DFT results

When Ga3Al2N2As3(11-20) [No. 160] (3.7 Å thick) is calculated with HSE03, the calculated smallest direct gap is 2.781 eV. When AgGaSTe [No. 9] is calculated with HISS, the calculated smallest direct gap is 1.992 eV. When CdHg3S2Te2(11-20) [No. 160] (10.9 Å thick) is calculated with PBEsol, the calculated smallest direct gap is 0.553 eV. When CsVCl6(010) [No. 12] (6.9 Å thick) is calculated with HSE06, the calculated smallest direct gap is 2.131 eV. When SrNiF6 [No. 166] is calculated with r2SCAN, the calculated smallest direct gap is 2.156 eV. When an isolated sheet of ZnS2C2O6F6 [No. 148] (1L nanosheet) is calculated with rVV10, the calculated smallest direct gap is 5.771 eV. We ran HISS on the (100) surface of MgB2S4 [I4/m] (13.5 Å film) and found that its calculated smallest direct gap is 3.792 eV. We ran HSE06 on SrAl2As2 [No. 194] and found that its calculated smallest direct gap is 1.366 eV and its hole mass (harmonic mean over directions) is 0.179 m_e.